Computed values

Q: What does PBEsol on HSE06 geometries give for a Pd substitutional on Mg (PdMg) in MgO (magnesium oxide) (charge +1, spin 1/2, about D4h symmetry, nucleus: Mg with 6 O at 2.07 to 2.15 Å, 3.01 Å from the atom with the most spin, mean of 8 alike) (remark: the isotropic part lacks core polarization)?
A: The isotropic hyperfine constant a(²⁵Mg) is 0.60 MHz and the anisotropic ²⁵Mg hyperfine coupling constant b (A∥ = a + 2b) is -0.12 MHz.